Computed values

We ran transition-state theory on rev-vdW-DF2//r²SCAN+rVV10 on the reaction O-H* + Hf(NMe2)4 → O-Hf(NMe2)3* + HNMe2 (Hf(NMe2)4 = tetrakis(dimethylamido)hafnium) at a full inhibitor layer of butyltrihydroxysilane (bound by Si(nBu)(OH)3 + H* → SiC4H11O2* + H2O; 2.8 per nm²), less one molecule per cell, on amorphous SiO$_{2}$ with 4.1 OH/nm² (1.45 nm² slab cell, gas phase at 10 Pa) (remark: not checked against measurements; from a constrained structure, not a true saddle; one patch of a glass that a learned potential made; the slab has a lower form; with estimated vibrations) and found that its log10 of the net turnover frequency in s⁻¹ at 150 °C, neglecting competing reactions is 4.1, its log10 of the net turnover frequency in s⁻¹ at 250 °C, neglecting competing reactions is 4.1 and its log10 of the net turnover frequency in s⁻¹ at 350 °C, neglecting competing reactions is 4.0.